* SnNbHf in I4/mmm, #139: rMS-RPBEl mean density of states in a window of roughly ±0.2 eV centred on E_F 0.492 states/eV per atom
* Ru5TaSi4 (110) surface in P4/mmm, #123, 6.2 Å film: SOGGA mean density of states in a window of roughly ±0.2 eV centred on E_F 0.485 states/eV per atom
* BiSc3Te2 (001) surface in Immm, #71, 18.6 Å film: r2SCAN mean density of states in a window of roughly ±0.2 eV centred on E_F 0.761 states/eV per atom
* body-centered tetragonal Ga (110) surface, 9.9 Å film: PBEsol+D3 mean density of states in a window of roughly ±0.2 eV centred on E_F 0.436 states/eV per atom
* NiTiHfSi3 in Amm2, #38: r2SCAN mean density of states in a window of roughly ±0.2 eV centred on E_F 0.677 states/eV per atom
* D022 Al3Nb in I4/mmm, #139: rev-vdW-DF2 mean density of states in a window of roughly ±0.2 eV centred on E_F 0.155 states/eV per atom, ⟨v_F⟩ 2.913 10⁵ m/s
* NbTaSc2Ge2 (001) surface in P-4m2, #115, 7.4 Å film: PBEsol (remark: doubtful) mean density of states in a window of roughly ±0.2 eV centred on E_F 0.961 states/eV per atom
* SnGa5Ti4 (110) surface in P4/m, #83, 17.9 Å film: PBEsol mean density of states in a window of roughly ±0.2 eV centred on E_F 0.710 states/eV per atom
* TaAu, (101) film, about 12 Å thick ({111} on the underlying cubic axes), with V for the outermost Ta: HSE06 mean density of states in a window of roughly ±0.2 eV centred on E_F 0.476 states/eV per atom, spin polarization around the Fermi energy -4.81 %, largest on-site spin moment 2.806 μB
* Nb2S (100) surface in C2/m, #12, 13.6 Å film: HSE06 mean density of states in a window of roughly ±0.2 eV centred on E_F 0.351 states/eV per atom
* Sc4InSnC2 in P-6m2, (11-20) surface, 6.6 Å film: PBEsol (remark: doubtful) mean density of states in a window of roughly ±0.2 eV centred on E_F 0.396 states/eV per atom
* RuNi4 in Immm, (001) surface, 12.4 Å film: PBEsol mean density of states in a window of roughly ±0.2 eV centred on E_F 1.403 states/eV per atom
* AlTiSiN in P63mc, (10-10) surface, 7.4 Å film: LDA (remark: doubtful: the cells may differ in a second way, such as a distortion that only some of them made, so their differences needn't come from the stated change) mean density of states in a window of roughly ±0.2 eV centred on E_F 0.660 states/eV per atom
* CuAsSe (100) surface in Pnma, #62, 17.4 Å film: r2SCAN+SOC mean density of states in a window of roughly ±0.2 eV centred on E_F 0.082 states/eV per atom
* AuV (010) surface in P2_1/m, #11, 6.9 Å film: HSE06 mean density of states in a window of roughly ±0.2 eV centred on E_F 0.461 states/eV per atom
* Nb3TiCN3 (11-20) surface in R3m, #160, 7.7 Å film: optB88-vdW mean density of states in a window of roughly ±0.2 eV centred on E_F 0.414 states/eV per atom
* AlLa2Si (010) surface in Pmc2_1, #26, 18.2 Å film: r2SCAN+rVV10+SOC mean density of states in a window of roughly ±0.2 eV centred on E_F 0.989 states/eV per atom
* CuAuCaGe2 (100) surface in I-4m2, #119, 6.3 Å film: HSE06 mean density of states in a window of roughly ±0.2 eV centred on E_F 0.258 states/eV per atom
* NbCuTe2 in P21/m, (001) surface, 6.9 Å film: r2SCAN mean density of states in a window of roughly ±0.2 eV centred on E_F 0.242 states/eV per atom
* NiCoRu2 in P-6m2, #187: OFR2 mean density of states in a window of roughly ±0.2 eV centred on E_F 1.026 states/eV per atom, ⟨v_F⟩ 3.544 10⁵ m/s, spin polarization around the Fermi energy 6.45 %, largest on-site spin moment 1.088 μB
* TaSeTe in P3m1, #156, isolated sheet, 2 layers: HSE06+D3(BJ) mean density of states in a window of roughly ±0.2 eV centred on E_F 0.557 states/eV per atom
* UB12 (001) surface in Fm-3m, #225, 11.1 Å film: HISS mean density of states in a window of roughly ±0.2 eV centred on E_F 0.148 states/eV per atom
* Y2Al3Si2 in C2/m, (100) surface, 14.9 Å film: HISS mean density of states in a window of roughly ±0.2 eV centred on E_F 0.332 states/eV per atom
* BiSnIn (100) surface in I4mm, #107, 3.6 Å film: r2SCAN mean density of states in a window of roughly ±0.2 eV centred on E_F 0.521 states/eV per atom
* GaAl2C in P63/mmc, (10-10) surface, 13.2 Å film: PBEsol mean density of states in a window of roughly ±0.2 eV centred on E_F 0.173 states/eV per atom
* GaZnPdRh, (110) slab, about 8 Å thick, with Sn for the outermost Ga: BLYP mean density of states in a window of roughly ±0.2 eV centred on E_F 0.296 states/eV per atom
* AlPdGd (10-10) surface in P-62m, #189, 18.5 Å film: HSE06 mean density of states in a window of roughly ±0.2 eV centred on E_F 0.513 states/eV per atom, spin polarization around the Fermi energy 18.45 %, largest on-site spin moment 7.203 μB
* Ti5Pd3 in P4/mmm, (110) surface, 6.1 Å film: vdW-DF2 mean density of states in a window of roughly ±0.2 eV centred on E_F 1.430 states/eV per atom
* In2Mg2Sr2Ba in R-3m, #166: AM05 mean density of states in a window of roughly ±0.2 eV centred on E_F 0.439 states/eV per atom
* Cd2RaSb2 in P-3m1, #164: r2SCAN+SOC mean density of states in a window of roughly ±0.2 eV centred on E_F 0.020 states/eV per atom
* Au3TiMg2 (110) surface in P4/mmm, #123, 8.9 Å film: PBEsol mean density of states in a window of roughly ±0.2 eV centred on E_F 0.648 states/eV per atom, largest on-site spin moment 0.672 μB
* Ni2CoRu (11-20) surface in R-3m, #166, 7.6 Å film: r2SCAN mean density of states in a window of roughly ±0.2 eV centred on E_F 1.204 states/eV per atom, spin polarization around the Fermi energy -30.58 %, largest on-site spin moment 2.073 μB